DFT results

CaAg2Te2 (P-3m1) (elements: metals) was studied in r2SCAN+rVV10 (remark: another defect is cheaper), where its minimum swap energy ΔE_swap over pairs of unlike atoms equals 1.14 eV.